DFT results

Formula, Space group, Functional, Result, lab value
Ac3InN, "Pm-3m, #221", r²SCAN, density 8.74 g/cm³; energy above competing phases -81 meV/atom; cohesive energy 4.40 eV/atom; states at Fermi level 0.39 per eV per atom, -
TiV2O7, C2/c, r2SCAN+U+rVV10, density 4.26 g/cm³; energy above competing phases 21 meV/atom, -
MgZnMo4O8, "F-43m, #216", r2SCAN+U, density 5.92 g/cm³; energy above competing phases -1 meV/atom, -
GaAlS3, "Cmc21, #36", r2SCAN+rVV10, density 3.28 g/cm³; energy above competing phases 5 meV/atom; cohesive energy 4.24 eV/atom, -
SbP8, P-1, r2SCAN+rVV10, density 3.16 g/cm³; energy above competing phases 13 meV/atom; cohesive energy 3.45 eV/atom, -
In2WO4, P212121, r2SCAN+rVV10, density 6.09 g/cm³; energy above competing phases 141 meV/atom; cohesive energy 5.27 eV/atom, -
IrPd20AgGe8Te6, Cm, r²SCAN, density 9.84 g/cm³; energy above competing phases 62 meV/atom; cohesive energy 4.19 eV/atom; states at Fermi level 0.31 per eV per atom, -
Sb2O5, "C2/c, #15", r²SCAN, density 6.65 g/cm³; energy above competing phases -127 meV/atom; cohesive energy 4.17 eV/atom, "density 6.7 g/cm³, cohesive energy 4.2 eV per atom"